When Fe4GeSi (P3m1) is calculated with r2SCAN meta-GGA, the bulk modulus is 163 GPa. When AlTi$_4$C$_3$ (No. 194) is calculated with r2SCAN meta-GGA, the bulk modulus is 183 GPa. We ran r2SCAN meta-GGA on MnHfSiH (No. 129) and found that its bulk modulus is 166 GPa. We ran r2SCAN meta-GGA on BeCo$_2$B (No. 187) and found that its bulk modulus is 200 GPa. We ran r2SCAN meta-GGA on PtNbGe (No. 62) and found that its bulk modulus is 204 GPa. We ran r2SCAN+U on Rh$_3$GaFeCu$_3$O$_9$ (No. 156) and found that its bulk modulus is 193 GPa. We ran r2SCAN+rVV10 on CrTeAt (No. 109) and found that its bulk modulus is 31 GPa. When ThFe6Ni6 (P4/nmm) is calculated with r2SCAN meta-GGA, the bulk modulus is 151 GPa.